Calculated properties

1. Au2Sn3Pb [P42/mcm]: HSE06 hybrid DFT (remark: doubtful: it includes the strain energy of another functional's geometry) energy relative to the Pn-3m order -8.286 meV/atom